First-principles data

## hexagonal pentatitanium trisilicide (Ti₅Si₃) in #193, dissolved Y, chemical potentials bounded by the elemental phases or spontaneous vacancy formation, competing compounds not considered
PBEsol on r2SCAN geometries results
remark: the same calculation in r2SCAN missed its lab check; this route is in doubt
activation energy for Ti-vacancy-mediated diffusion at equilibrium under Ti-rich conditions, referenced to the most stable site: 5.74 eV
activation energy for Ti-vacancy-mediated diffusion at equilibrium under Si-rich conditions, referenced to the most stable site: 4.40 eV